lone hafnium atom on a free-standing one-layer 1T-TiS2 membrane with one missing S atom in the top face (adsorption from the upper side, relaxed) was studied in r2SCAN+rVV10 (remark: the spin state depends on the k-mesh; the atom pulls one of the sheet's from its place), where its Hirshfeld moment of Hf equals 0.07 μB and its net spin moment equals 4 μB.